antifluorite Rb2O [Fm-3m, cubic], at 1 GPa by evGW@r2SCAN → calculated band-gap energy 3.65 eV
SnRaLiNaS4 [I-4, tetragonal], lattice parameters set to NaLiRaSnSe4 values by HSE → calculated smallest direct gap 3.436 eV, median energy of optical transitions 7.127 eV